Calculated properties

Ti (space group Fm-3m), neutral Ti vacancy, 27-atom cell, from the pure elements by BLYP (remark: doubtful: it includes the strain energy of another functional's geometry) -> ΔEf 1.5 eV [experiment: Ti (P63/mmc): vacancy formation energy = 1.27 eV]
AlGaN2 (space group P3m1, no. 156), neutral Al-on-Ga antisite defect (Al_Ga) (site 2 of 2), 32-site supercell, all Δμ = 0 relative to the elemental phases by SevenNet-l3i5 (machine-learned potential) -> ΔEf -1.9 eV
MoS4W (space group P-6m2, no. 187), neutral missing S atom (V_S) (next to 3 W), 24-site supercell, all Δμ = 0 relative to the elemental phases by vdW-DF-C09 (remark: doubtful: it includes the strain energy of another functional's geometry) -> ΔEf 3.7 eV
alpha-CsCl (space group Pm-3m), neutral Cs vacancy, 32-atom cell, Cl-rich by r2SCAN -> ΔEf 0.8 eV
Ni2Th (space group Fd-3m, no. 227), neutral B interstitial (B_i), 24-atom cell, Th-rich growth conditions by PET-OMat-S (machine-learned potential) -> ΔEf 0.6 eV
C2GaNb (space group P6_3mc, no. 186), neutral missing Ga atom (V_Ga), 32-site supercell, all Δμ = 0 relative to the elemental phases by PBE (remark: doubtful) -> ΔEf 4.6 eV
Si7Ge6Sn (space group Cm), neutral H interstitial, 42-atom cell, from the pure elements by PBE -> ΔEf 1.5 eV
WC-type niobium mononitride, neutral missing N atom (V_N), 36-atom cell, Nb-rich growth conditions by LDA -> ΔEf 2.0 eV